Calculations on La6InPb2 in P-62m with WC yield a density of states within about 0.4 eV of the Fermi level of 1.416 states/eV per atom.

With HSE12, we obtain for neutral Ag on the Cu site in intermetallic Ba4Ag3Cu in Pmm2 (32-atom host supercell) a density of states within about 0.4 eV of the Fermi level of 0.586 states/eV per atom.

With r²SCAN+D3(BJ)+SOC, we obtain for the neutral Mg vacancy in intermetallic BaMgZn2Al2 in P-3m1 (24-atom host supercell) a density of states within about 0.4 eV of the Fermi level of 0.425 states/eV per atom.

Calculations on intermetallic SrAg6Sn2 in P4/mmm with GAM yield a density of states within about 0.4 eV of the Fermi level of 0.330 states/eV per atom.

Calculations on a substitutional Ir impurity at the Pt site in calcium platinum silicide Ca2PtSi in R3m (1 out of 7) with BEEF-vdW yield a density of states within about 0.4 eV of the Fermi level of 0.700 states/eV per atom.

Calculations on neutral Pt on the Si site (site 1 of 3) in lanthanum platinum gold silicide La2Pt3AuSi4 in P-4m2 (30-atom host supercell) with vdW-DF3-opt1 yield a density of states within about 0.4 eV of the Fermi level of 0.509 states/eV per atom.

With LDA, we obtain for the neutral O vacancy in Co2LiO4 spinel (28-atom host supercell) a density of states within about 0.4 eV of the Fermi level of 0.875 states/eV per atom, a spin polarisation near the Fermi level of -41.52 %, a net spin moment of the cell of 3.776 μB and a largest spin moment on one atom of 0.543 μB.

With PBEsol, we obtain for intermetallic Ti6Co7 in R-3m a density of states within about 0.4 eV of the Fermi level of 1.339 states/eV per atom, a spin polarisation near the Fermi level of -7.06 %, a shear modulus (Hill average) of 83.89 GPa, a Young's modulus (Hill average) of 220.0 GPa, an elastic constant C11 of 333.6 GPa and an elastic constant C12 of 121.6 GPa.

Calculations on L12 Rh3Ti with N12 yield a density of states within about 0.4 eV of the Fermi level of 0.927 states/eV per atom.

Calculations on a neutral Se vacancy in As3Se2 in R-3m (35-atom cell) with rVV10 yield a density of states within about 0.4 eV of the Fermi level of 0.403 states/eV per atom.

With r2SCAN, we obtain for a neutral Al vacancy (6-fold site) in Co2AgCu2Al5 in Cm (30-atom cell) (remark: doubtful: the average over energy may be far from the value at the Fermi level itself, and can even change the other way) a density of states within about 0.4 eV of the Fermi level of 0.436 states/eV per atom.

With vdW-DF3-opt2, we obtain for the zinc copper oxide ZnCuO2 in P4/mmm a density of states within about 0.4 eV of the Fermi level of 0.368 states/eV per atom, a shear modulus (Hill average) of 54.25 GPa, a Young's modulus (Hill average) of 148.5 GPa, an energy of mixing from ZnO and CuO in the Fm-3m structure of -0.072 meV/atom, a Poisson's ratio (Hill average) of 0.368 and a longitudinal speed of sound in a polycrystal of 6.112 km/s.

With HSE03, we obtain for Ag substituting for Ni in ScNi2Zn10 in P-1 (1 in 4) a density of states within about 0.4 eV of the Fermi level of 0.359 states/eV per atom.

With r2SCAN, we obtain for a substitutional C impurity at the O site in barium platinum indium oxide Ba2PtInO6 in Fm-3m (1 out of 24) a density of states within about 0.4 eV of the Fermi level of 0.457 states/eV per atom.

With HSE06, we obtain for S substituting for P (site 2 of 2) in La4P3F in Cmmm (1 in 12) (remark: doubtful: the cells may differ in a second way, such as a distortion that only some of them made, so their differences needn't come from the stated change) a density of states within about 0.4 eV of the Fermi level of 0.352 states/eV per atom.

Calculations on a neutral Ge-on-Co antisite (6-fold site) in Zr4Co7Ge6 in Im-3m (34-atom cell) with r2SCAN yield a density of states within about 0.4 eV of the Fermi level of 0.687 states/eV per atom.

Calculations on a substitutional Pb impurity at the Al site (next to 9 Al and 3 Cr) in intermetallic CrAl5 in C2/c (1 out of 30) with HSE06 yield a density of states within about 0.4 eV of the Fermi level of 0.408 states/eV per atom, a spin polarisation near the Fermi level of 1.23 %, a net spin moment of the cell of 13.72 μB and a largest spin moment on one atom of 3.037 μB.

Calculations on Mg substituting for Pd in PdAl in P213 (6.25% Mg) with v2-sregTM yield a density of states within about 0.4 eV of the Fermi level of 0.189 states/eV per atom.

With r2SCAN, we obtain for Hf8ZrTi3N4 in C2/m a density of states within about 0.4 eV of the Fermi level of 0.544 states/eV per atom and an energy of mixing from Hf2TiN and Hf2ZrN in the Immm structure of 15.44 meV/atom.

Calculations on the neutral Fr vacancy in francium potassium ruthenium fluoride Fr2KRuF6 in Fm-3m (30-atom host supercell) with PBEsol yield a density of states within about 0.4 eV of the Fermi level of 0.446 states/eV per atom, a spin polarisation near the Fermi level of -94.59 %, a net spin moment of the cell of 4 μB and a largest spin moment on one atom of 0.920 μB.

Calculations on a substitutional Au impurity at the Ti site in 1T-TiSe2 (1 out of 9) with rVV10 yield a density of states within about 0.4 eV of the Fermi level of 0.454 states/eV per atom.

Calculations on Y2CoNiB2N2 in P-4m2 with HSE06 yield a density of states within about 0.4 eV of the Fermi level of 0.259 states/eV per atom.

Calculations on Ta2N in P-31m with r2SCAN yield a density of states within about 0.4 eV of the Fermi level of 0.346 states/eV per atom.

With TM, we obtain for 1T-VSe2 in P-3m1 a density of states within about 0.4 eV of the Fermi level of 0.703 states/eV per atom, a spin polarisation near the Fermi level of 54.79 % and a largest spin moment on one atom of 1.105 μB.

Calculations on a substitutional Ag impurity at the Mg site in magnesium zirconium antimonide MgZrSb2 in P-3m1 (1 out of 9) with vdW-DF-cx yield a density of states within about 0.4 eV of the Fermi level of 0.358 states/eV per atom.

Calculations on the calcium nickel ruthenium germanide CaNiRuGe2 in I-4m2 with r2SCAN yield a density of states within about 0.4 eV of the Fermi level of 0.396 states/eV per atom.

Calculations on a substitutional Mn impurity at the Mg site in D019 YMg3 in P6_3/mmc (1 out of 18) with HSE06 yield a density of states within about 0.4 eV of the Fermi level of 0.608 states/eV per atom, a spin polarisation near the Fermi level of 0.06 %, a net spin moment of the cell of 3.743 μB and a largest spin moment on one atom of 4.714 μB.

Calculations on CrSnO4 in I-4m2 with r2SCAN yield a density of states within about 0.4 eV of the Fermi level of 0.193 states/eV per atom, a spin polarisation near the Fermi level of 100 % and a largest spin moment on one atom of 1.948 μB.

Calculations on a substitutional Ni impurity at the Cr site in yttrium chromium oxide YCr2O6 in P-31m (1 out of 6) with HSE06 yield a density of states within about 0.4 eV of the Fermi level of 0.111 states/eV per atom, a spin polarisation near the Fermi level of 100 %, a net spin moment of the cell of 7 μB and a largest spin moment on one atom of 1.595 μB.

With N12, we obtain for Pd5AuIn4 in P4/mmm a density of states within about 0.4 eV of the Fermi level of 0.339 states/eV per atom.

Calculations on a substitutional Pd impurity at the Cu site (site 1 of 2) in intermetallic Ag3Cu4 in R3 (1 out of 16) with r2SCAN yield a density of states within about 0.4 eV of the Fermi level of 0.277 states/eV per atom.

With PBEsol, we obtain for a substitutional Pd impurity at the Ni site in intermetallic ZrNiAuAl in P-6m2 (1 out of 8) a density of states within about 0.4 eV of the Fermi level of 0.473 states/eV per atom.